Computed values

[transition-state theory on r2SCAN+rVV10] clean ruthenium (0001) surface, reaction HfI4 → HfI3* + I* at a full inhibitor layer of butanethiol (bound by BuSH → C4H9S* + ½ H2; 5.7 per nm²), less one molecule per cell,, cell footprint 1.57 nm², gas pressure set to 10 Pa (remark: not checked against measurements; from a constrained structure, not a true saddle; the final products' energy is unknown; the top may be a constrained point on the way into the layer; with estimated vibrations): log10 of net reaction events per site per second at 150 °C, disregarding competing reactions = -25.3, log10 of net reaction events per site per second at 250 °C, disregarding competing reactions = -20.7, log10 of net reaction events per site per second at 350 °C, disregarding competing reactions = -17.6
[ωB97X-D3(BJ)] the reactant complex of the gas-phase ligand exchange Pt(acac)2 + BH3 → PtH(acac) + BH2OC(CH3)(CHC(CH3)(O)), singlet; acac: acetylacetonate: B–O separation for the bond created by the reaction = 3.21 Å, Mayer bond order of the B–O bond formed in the reaction = 0.00
[rev-vdW-DF2] NH₂ on Mo/N-terminated β-Mo₂N(001) (remark: this method missed its lab check): formation energy with NH₃(g) and H₂(g) as reference states = -1.06 eV
[PBEsol ΔSCF on r2SCAN+rVV10 geometries] adsorbate-free Mo(110), C atom (in C11H13Hf; bonded to 3 H and Hf, and to Mo of the surface) of reacted HfCp2Me2 (split into C11H13Hf (on Mo) and CH3 (on Mo)), areal coverage of 0.89 per square nanometer (remark: its lab check passed, but had no case like this; other products may be lower): binding energy of the C 1s photoemission line (zero at the Fermi level, calibrated using one measured line) = 283.54 eV
[HSE06-D3//r2SCAN+rVV10] AlEt3 adsorbed on bare Si0.5Ge0.5(100), with buckled dimers (p(2×2)), coverage 0.82 per nm², reacted: split into AlC4H10 (on Ge) and C2H5 (on Si), 1 Al-C bond opened (remark: the same calculation in r2SCAN+rVV10 missed its lab check; one random arrangement of the alloy; counts from the monomer, though the vapour can be largely dimers; other products may be lower): reactive adsorption energy relative to the gas-phase molecule (negative = exothermic) = -2.95 eV
[r2SCAN+rVV10] clean copper (111) surface, reaction HfCp(NMe2)3 → C11H22HfN3* + H* (by C-H scission; HfCp(NMe2)3 = (cyclopentadienyl)tris(dimethylamido)hafnium) at a full inhibitor layer of pivalic acid (bound by tBuCOOH → C5H9O2* + ½ H2; 3.4 per nm²), less one molecule per cell,, in-plane cell area 1.48 nm² (remark: not checked against measurements; the inhibitors move aside, over an unknown barrier): reaction energy to the adsorbed products, relative to the separated reactants = -0.85 eV
[RPBE//r2SCAN+rVV10] InF3(01-12), reaction In(OCH3)* + F* + CH3OH(g) → In(OCH3)2* + HF(g) at a top In atom (originally bonded to 6 F), 1.17 nm² cell (remark: not checked against measurements): reaction energy of the ligand uptake step = 0.52 eV
[r²SCAN] underdense amorphous InGaZnO₄ of density 4.75 g/cm³, In atom (bonded to 5 O at 2.06 to 2.23 Å), quenched sample no. 3, free of defects (remark: such values missed their lab check, which had only other elements; a learned potential made the glass): quadrupole coupling constant C_Q of ¹¹⁵In = -170 MHz, quadrupole asymmetry parameter η = 0.69
[optB86b-vdW on r2SCAN geometries] cobalt silicide (CoSi₂) in Fm-3m, Ge interstitial defect (Geᵢ) (remark: not checked against measurements; a lower, disordered structure isn't counted; it pushes an atom of Co off its site): solution energy of Ge relative to bulk Ge = 2.03 eV
[HSE06 ΔSCF on r2SCAN geometries] 2H-MoS2 in P63/mmc, C on S's site next to C on S's site, 2H polytype, at the measured lattice, charge 0, atom: S with 3 Mo at 2.40 to 2.41 Å, 3.2 Å from the defect (remark: such values missed their lab check, which had only other elements): change in sulfur 2p binding energy from its perfect-crystal value = -0.18 eV
[r²SCAN] peroxide defect formed by hole self-trapping (charge state +2) in amorphous In-Ga-Zn-O (In:Ga:Zn = 3:2:1), charge +2, as a peroxide ion, with O bonded to Zn at 2.04 Å, In at 2.31 Å, In at 2.41 Å, and O bonded to Ga at 2.13 Å, In at 2.24 Å (remark: a learned potential made the glass; the holes would rather be in the valence band): interatomic distance in the O–O bond = 1.497 Å, highest local vibrational mode frequency of the defect (harmonic, frozen host) = 839 cm⁻¹, mean q_Bader of that O = -0.72 e
[ωB97M-V//ωB97X-D3(BJ)] AlHF → AlF + H (gas phase) (remark: not checked against measurements): BDE at 0 K = 1.22 eV
[PBEsol ΔSCF on r2SCAN+rVV10 geometries] non-crystalline Al₂O₃ carrying 7.2 OH per nm² of surface, surface Al atom (bonded to 4 O, and to O of the adsorbate; 1.7 Å below the adsorbate-free surface's top heavy atom) beside intact adsorbed AlMe2(OiPr), areal coverage of 0.90 per square nanometer (remark: its lab check passed, but had no case like this; one small patch, and a learned potential made the glass; the surface is metastable, as it has a lower form; a bond of the surface opens): aluminum 2p3/2 core-electron binding energy shift (ΔCEBE) from the same level in the substrate = 0.55 eV
[r2SCAN+rVV10] vacuum-separated Hf₀.₅Zr₀.₅O₂ (001) slab containing 7 cation planes and constructed from the tetragonal structure (space group P42/nmc), indexing cell: 3.6 × 3.6 × 5.2 Å, cation order: alternating Hf/Zr planes, adsorbates: none (remark: not checked against measurements): distance between cation planes 1 and 2, counting inward from the surface (average of top and bottom faces) = 2.636 Å, distance between cation planes 2 and 3, counting inward from the surface (average of top and bottom faces) = 2.610 Å, distance between cation planes 3 and 4, counting inward from the surface (average of top and bottom faces) = 2.599 Å
[transition-state theory with Eckart tunneling on PBE0-D3(BJ)//ωB97X-D3(BJ) (ωB97X-V for some structures)] gas-phase oxidative addition MoCp(CO)(NO) + HCl → MoHCpCl(CO)(NO) (remark: the same calculation in ωB97M-V missed its lab check on rates; in ωB97M-V at 300 °C it's limited by collisions, so only an upper bound; overstated, as the saddle lies below the reactants; may be far slower at low pressure): log₁₀ of the rate coefficient in cm³ molecule⁻¹ s⁻¹ at 100 °C in the high-pressure limit = -9.4, log₁₀ of the rate coefficient in cm³ molecule⁻¹ s⁻¹ at 200 °C in the high-pressure limit = -9.4, log₁₀ of the rate coefficient in cm³ molecule⁻¹ s⁻¹ at 300 °C in the high-pressure limit = -9.3, log₁₀ of the rate coefficient in cm³ molecule⁻¹ s⁻¹ at 400 °C in the high-pressure limit = -9.3
[PBEsol on rescaled r2SCAN geometries] CuAl₂ intermetallic in I4/mcm, interstitial C paired with Ti substituting for Al, θ phase structure, 96-site supercell, 4.62 Å apart, sharing 1 host neighbour, C beside 4 Al (remark: not checked against measurements; the interaction reaches far, so further shells and periodic images may matter): binding energy (positive for attraction) = 0.144 eV
[DD-r2SCAN] 4H-SiC, Ag replacing Si (Ag_Si), Si(h) site, total magnetization 3 μ_B (q = 0) and 2 μ_B (q = -1) (remark: the spin is unsure; from an extrapolated curve; such barriers missed their lab check, and real ones can be far lower): classical electron trapping barrier from configuration-coordinate potential energy curves, defect charge 0 before capture = 2.12 eV
[ωB97X-D3(BJ)] the gas-phase abstraction Al(CH3)3 + OH → Al(CH2)(CH3)2 + H2O: activation entropy at 298 K and 1 bar relative to the separated reactants on the doublet surface = -144.5 J/(mol K), ZPE correction to the doublet barrier height measured from the isolated reactants = 0.9 kJ mol⁻¹
[HSE06 on r2SCAN geometries] non-crystalline In-Ga oxide of metal composition In:Ga = 1:1, O atom (bonded to 1 In and 2 Ga; 3.70 Å from the defect) at an O vacancy holding one H (charge +1; as H on metal; the missing O was bonded to 2 In and 1 Ga; nearest metals In at 1.8 Å, In at 2.0 Å, Ga at 2.8 Å, In at 3.6 Å and Ga at 3.7 Å) (remark: such values missed their lab check; a learned potential made the glass; includes a lasting rearrangement of the glass): nuclear quadrupole coupling constant C_Q of ¹⁷O = 4.92 MHz
[DD-PBE0 on r2SCAN+rVV10 geometries] anatase cell of 16 TiO₂ units with 1 Y and 1 Ta occupying Ti positions, most favorable arrangement found, P1 symmetry, no external stress (remark: not checked against measurements): calculated band gap = 3.6 eV
[one-shot HSE06 on r2SCAN+rVV10 orbitals and geometries] 6-cation-layer unsupported (001) slab of anatase TiO₂ (space group I41/amd), lateral cell dimensions optimized, as-cut areas used, no adsorbates (remark: not checked against measurements; the k-mesh can miss a band edge): IP (average of both sides) = 8.30 eV
[r²SCAN] a-InGaZnO (In:Ga:Zn = 2:2:1), O atom (neighbours Ga at 1.78 Å (which has 4 O), In at 2.06 Å (5 O); 2.62 Å from the defect) at interstitial H (charge -1; as H on metal; nearest metals In at 1.8 Å, In at 1.9 Å, Ga at 2.7 Å, Ga at 3.2 Å and In at 3.4 Å) (remark: not checked against measurements; a learned potential made the glass; usually not the lowest form at this charge; without the cell's charged background, about 0.2 eV higher per unit of positive charge; with the core hole its sign may differ): O 1s XPS binding energy shift (initial-state approximation) referenced to the mean of all O sites in the defect-free film = -0.72 eV, O 1s binding energy shift without final-state effects, relative to the same atom in the absence of the defect = -0.84 eV
[scalar-relativistic Hartree-Fock] isolated Ca⁰–Ir⁰ atom pair, lowest-energy state found, zero impact parameter, as a function of c.m. collision energy (remark: not checked against measurements): minimum internuclear distance at a collision energy of 300 eV = 0.851 Å, minimum internuclear distance at a collision energy of 1000 eV = 0.624 Å, minimum internuclear distance at a collision energy of 3000 eV = 0.4424 Å
[rev-vdW-DF2] MnP-type PdSi in Pnma (remark: counts from a falsely ferromagnetic state of an element): enthalpy of formation at 298 K (harmonic approximation) = -0.521 eV atom⁻¹